| compound | case | theory | remark | initial-state contribution to the Zn 1s binding energy shift from the average over Zn atoms in the defect-free film [eV] | initial-state contribution to the Zn 1s binding energy shift, referenced to the same atom with no defect present [eV] |
|---|---|---|---|---|---|
| amorphous ternary oxide containing indium and zinc in a mole ratio of 1 to 3 | Zn atom (bonded to 4 O; 3.27 Å from the defect) at an O vacancy (charge 0; the missing O was bonded to 2 In and 2 Zn; nearest metals In at 1.4 Å, Zn at 2.1 Å, In at 2.7 Å, Zn at 3.2 Å and Zn at 3.3 Å) | DFT (r2SCAN) | not checked against measurements; a learned potential made the glass; includes a lasting rearrangement of the glass; with the core hole its sign may differ | 0.44 | 0.24 |
| low-density amorphous InGaZnO4 (5.24 g/cm³) | Zn atom (bonded to 4 O; 3.99 Å from the defect) at interstitial H (charge -1; as a hydroxyl; nearest metals Zn at 2.6 Å, In at 2.7 Å, In at 2.7 Å, Ga at 3.0 Å and Ga at 3.3 Å) | DFT (r2SCAN) | not checked against measurements; a learned potential made the glass; metals trap two of the electrons, and in HSE06 such forms are almost never as stable as charge +1; includes a lasting rearrangement of the glass; without the cell's charged background, about 0.2 eV higher per unit of positive charge; with the core hole its sign may differ | -0.42 | -0.57 |